[PBE0-D3(BJ)] gaseous B(OSiMe3)3: coordination bond length B-O, central atom to ligand = 1.364 Å, intrinsic atomic orbital charge on the central B = 0.67 e, Q_Bader of the central B = 2.40 e
[ωB97X-D3(BJ)] gaseous B(OH)2, name: dihydroxoboron: distance from central B to ligand O = 1.354 Å, θ(O–B–O) = 121 degrees
[ωB97X-D3(BJ)] transition state of the gas-phase ligand exchange Cu(dmap)2 + BH3 → CuH(dmap) + BH2OCH(CH2N(CH3)2)(CH3), doublet path, step 1 of 2; dmap: 1-dimethylamino-2-propoxide: boron–oxygen distance for the bond that the reaction forms = 1.52 Å, B-O Mayer bond order (bond formed by the reaction) = 0.73
[ωB97X-D3(BJ)] an intermediate of the gas-phase ligand exchange Ir(acac)(CO)2 + BH3 → IrH(CO)2 + BH2OC(CH3)(CHC(CH3)(O)), singlet, with both the old and the new bonds; acac: acetylacetonate: boron–oxygen distance for the bond that the reaction forms = 1.48 Å, B-O Mayer bond order (bond formed by the reaction) = 0.78